First-principles data

r2SCAN gives the (001) surface of Ag3CrF7 (space group Cm) (ending in 2 F over F) a work function Φ of 7.1 eV.
r2SCAN predicts that the (112) surface of Sr5InGe2 (space group I4/mcm) (ending in Sr over 2 Sr) has a work function Φ of 2.5 eV.
r2SCAN gives a (100) slab of GaZnScY (space group F-43m) (outermost layer YSc, subsurface ZnGa) a work function Φ of 3.3 eV.
r2SCAN gives the (11-20) surface of Y6Ni20P13 (space group P-6) (ending in YP over Ni and Ni) a work function Φ of 3.8 eV.
r2SCAN gives a (111) slab of Ta<sub>8</sub>CN<sub>7</sub> (space group Fm-3m) (outermost layer 4 N, subsurface 4 Ta) a work function Φ of 5.5 eV.
r2SCAN predicts that a (11-21) slab of PbPdCa (space group P-62m) (outermost layer half a plane of Pd, subsurface 2 Pd) has a work function Φ of 3.5 eV.
r2SCAN gives the (211) surface of Sr3Ir4In4 (space group I-43m) (ending in In over SrIrIn) a work function Φ of 3.5 eV.
r2SCAN predicts that a (100) slab of SnCa<sub>2</sub>Ge<sub>2</sub> (space group P4/mbm) (outermost layer Ca, subsurface Ge) has a work function Φ of 3.0 eV.
r2SCAN predicts that a (100) slab of Co<sub>2</sub>Si<sub>3</sub> (space group P-4c2) (outermost layer Si, subsurface Si and 2 Co) has a work function Φ of 4.9 eV.
r2SCAN gives a (010) slab of Al<sub>12</sub>Co<sub>7</sub> (space group P-1) (outermost layer half a plane of CoAl<sub>2</sub>, subsurface CoAl) a work function Φ of 4.5 eV.
r2SCAN+rVV10 gives the (001) surface of CdSnSb2 (space group I-42d) (ending in 2 Sb over CdSn) a work function Φ of 4.8 eV.
r2SCAN predicts that a (10-10) slab of AlMgY (space group P-62m) (outermost layer Mg, subsurface AlMgY) has a work function Φ of 3.5 eV.
r2SCAN gives the (101) surface of Sc4Mg3Ni (space group P4/mmm) (ending in half a plane of Mg over Sc and Mg) a work function Φ of 3.3 eV.
r2SCAN gives the (331) surface of AlTa7N8 (space group Fm-3m) (ending in half a plane of Ta over 2 N) a work function Φ of 4.2 eV.
r2SCAN+rVV10 predicts that the (40-1) surface of Zr3Te4 (space group C2/m) (ending in Te over Te, Zr and Zr) has a work function Φ of 4.7 eV.
r2SCAN+rVV10 predicts that a (10-11) slab of HfSrSb<sub>2</sub> (space group R-3m) (outermost layer Sr, subsurface Sb) has a work function Φ of 2.2 eV.
r2SCAN predicts that a (11-21) slab of TlZnEr (space group P6<sub>3</sub>/mmc) (outermost layer Er, subsurface ZnTl) has a work function Φ of 3.7 eV.
r2SCAN gives a (110) slab of RuFe<sub>4</sub>Nb (space group F-43m) (outermost layer half a plane of Fe, subsurface NbFe<sub>2</sub>Ru) a work function Φ of 4.1 eV.
r2SCAN gives a (101) slab of NiLa<sub>3</sub>Si<sub>3</sub> (space group Imm2) (outermost layer La, subsurface Si and Ni) a work function Φ of 2.8 eV.
r2SCAN predicts that a (100) slab of triclinic Al<sub>11</sub>Mn<sub>4</sub> (outermost layer Al, subsurface Al and 2 Al) has a work function Φ of 4.3 eV.
r2SCAN predicts that a (001) slab of ordered SrIn<sub>0.5</sub>Ga<sub>3.5</sub> (space group P-4m2) (outermost layer Sr, subsurface Ga and 2 Ga) has a work function Φ of 2.4 eV.
r2SCAN predicts that the (001) surface of Y5Rh4Ir (space group P4/mmm) (ending in half a plane of Rh over Y and Ir) has a work function Φ of 3.6 eV.
r2SCAN predicts that the (001) surface of Mn6N (space group C2/m) (ending in 3 Mn over 3 Mn) has a work function Φ of 4.5 eV.
r2SCAN predicts that a (100) slab of Rh<sub>4</sub>HfY<sub>3</sub> (space group P4/mmm) (outermost layer 4 Rh, subsurface Y<sub>3</sub>Hf) has a work function Φ of 4.0 eV.
r2SCAN gives the (110) surface of C15 LaRh2 (space group Fd-3m) (ending in LaRh over Rh) a work function Φ of 2.9 eV.
r2SCAN gives a (111) slab of cubic Laves phase Pt<sub>2</sub>Sr (outermost layer Sr, subsurface 3 Pt) a work function Φ of 2.0 eV.
r2SCAN predicts that a (001) slab of CuFeMnGe<sub>2</sub> (space group Pmma) (outermost layer half a plane of Cu, subsurface Fe) has a work function Φ of 4.6 eV.
r2SCAN gives a (312) slab of ordered TiGe<sub>0.25</sub>Si<sub>1.75</sub> (space group I2<sub>1</sub>2<sub>1</sub>2<sub>1</sub>) (outermost layer Ti<sub>2</sub>GeSi<sub>3</sub>, subsurface Ti<sub>2</sub>Si<sub>4</sub>) a work function Φ of 4.2 eV.
r2SCAN gives a (100) slab of Ru<sub>2</sub>CuO<sub>6</sub> (space group P4<sub>2</sub>/mnm) (outermost layer 3 O, subsurface CuRu<sub>2</sub>) a work function Φ of 6.5 eV.
r2SCAN+rVV10 gives a (001) slab of Zr<sub>2</sub>Te (space group C2/m) (outermost layer Zr, subsurface Te) a work function Φ of 3.5 eV.
r2SCAN gives a (0001) slab of AlFe<sub>4</sub>VSi<sub>2</sub> (space group R-3m) (outermost layer Al, subsurface Fe) a work function Φ of 4.8 eV.
r2SCAN gives a (110) slab of Fe<sub>2</sub>B<sub>7</sub> (space group Pbam) (outermost layer FeB<sub>3</sub>, subsurface 4 B) a work function Φ of 5.5 eV.